Within DFT-LDA, Cu2CdSnTe4 (space group I-42m, no. 121) (under uniaxial strain of +1.6% in the [001] direction) is found to have an energy difference ΔE with respect to the unstrained lattice of 0.851 meV atom⁻¹ and a stress along the uniaxial loading direction (positive for tension) of 0.646 GPa.
Within BEEF-vdW, Zn4InGaO7 (space group P6_3/mmc, no. 194) (biaxially strained by +1.2% in the (0001) plane) is found to have an energy difference ΔE with respect to the unstrained lattice of 2.492 meV atom⁻¹ and an average of the two in-plane principal stresses (tension taken as positive) of 2.843 GPa.
Na2CsNbO4 (space group I-42m, no. 121) (biaxially strained by -1% in the (001) plane) was studied in DFT-LDA, where its energy difference ΔE with respect to the unstrained lattice equals 1.169 meV atom⁻¹ and its average of the two in-plane principal stresses (tension taken as positive) equals -1.125 GPa.
Within DFT (PBEsol), Li7TaO6 (space group R3, no. 146) (biaxially strained by +1.2% in the (0001) plane) is found to have an energy difference ΔE with respect to the unstrained lattice of 1.433 meV atom⁻¹ and an average of the two in-plane principal stresses (tension taken as positive) of 2.052 GPa.
Si5C3Ge2 (space group I-4m2, no. 119) (+1.6% biaxial strain in (001), no Poisson relaxation) was studied in GFN1-xTB (tight binding), where its energy difference ΔE with respect to the unstrained lattice equals 7.576 meV atom⁻¹ and its average of the two in-plane principal stresses (tension taken as positive) equals 4.991 GPa.
ordered Mg0.75Hg0.25S (space group P-43m, no. 215) (under uniaxial strain of -1.5% in the [001] direction) was studied in PET-OMAD-S (machine-learned potential), where its energy difference ΔE with respect to the unstrained lattice equals 0.400 meV atom⁻¹ and its stress along the uniaxial loading direction (positive for tension) equals -0.367 GPa.
Within DFT (PBEsol), CsAcSeTe (space group R3m) (-2.4% uniaxial strain along [0001]) is found to have an energy difference ΔE with respect to the unstrained lattice of 2.504 meV atom⁻¹ and a stress along the uniaxial loading direction (positive for tension) of -0.808 GPa.
scheelite ZrGeO4 (biaxially strained by -0.8% in the (100) plane) was studied in PET-OMAD-S (machine-learned potential), where its energy difference ΔE with respect to the unstrained lattice equals 1.504 meV atom⁻¹ and its average of the two in-plane principal stresses (tension taken as positive) equals -2.948 GPa.
wurtz-stannite Ag2CdSiS4 (sheared by +3.6% between the [010] and [100] axes) was studied in r2SCAN meta-GGA, where its energy difference ΔE with respect to the unstrained lattice equals 1.241 meV atom⁻¹ and its tangential stress equals 0.496 GPa.
Within PET-OMat-S (machine-learned potential), Zr5Co (space group P4/mmm) (+4.5% shear strain between [100] and [001]) is found to have an energy difference ΔE with respect to the unstrained lattice of 4.079 meV atom⁻¹ and a tangential stress of 1.383 GPa.
KPtO6I (space group P312, no. 149) (biaxially strained by +1.5% in the (11-20) plane) was studied in DFT (PBEsol), where its energy difference ΔE with respect to the unstrained lattice equals 2.047 meV atom⁻¹ and its average of the two in-plane principal stresses (tension taken as positive) equals 1.389 GPa.
Within DFT (PBEsol), SnGe4C (space group I-4m2) (+0.75% biaxial strain in the (001) plane) is found to have an energy difference ΔE with respect to the unstrained lattice of 0.611 meV atom⁻¹ and an average of the two in-plane principal stresses (tension taken as positive) of 0.822 GPa.
ceria (CeO2) (sheared by +1.5% between the [001] and [110] axes) was studied in r²SCAN+D3(BJ), where its energy difference ΔE with respect to the unstrained lattice equals 0.535 meV atom⁻¹ and its tangential stress equals 0.864 GPa.
wurtzite CdS (sheared by +0.75% between the [0001] and [1-100] axes) was studied in Stillinger-Weber (force field), where its energy difference ΔE with respect to the unstrained lattice equals 0.170 meV atom⁻¹ and its tangential stress equals 0.296 GPa.
PtS2 (space group R-3m, no. 166) (-3.6% biaxial strain in (0001), no Poisson relaxation) was studied in rev-vdW-DF2, where its energy difference ΔE with respect to the unstrained lattice equals 40.44 meV atom⁻¹ and its average of the two in-plane principal stresses (tension taken as positive) equals -9.711 GPa.
Ca2AuGa3 (space group Cm, no. 8) (under uniaxial strain of -2.4% in the [001] direction) was studied in MACE-MPA-0 (machine-learned potential), where its energy difference ΔE with respect to the unstrained lattice equals 2.496 meV atom⁻¹ and its stress along the uniaxial loading direction (positive for tension) equals -1.544 GPa.